Interstitial Cr in zinc-blende ZnSe (F-43m) was studied in HSE06 (remark: a lower state may be missing; this method missed its lab check on levels), where its ZPL energy for electron capture by the +2 charge state equals 1.60 eV, its Franck–Condon shift for electron capture at charge +2 equals 0.48 eV, its free-to-bound emission peak (radiative electron capture, initial q = +2) equals 1.12 eV and its PL FWHM (300 K, electron capture, initial charge +2) equals 0.38 eV.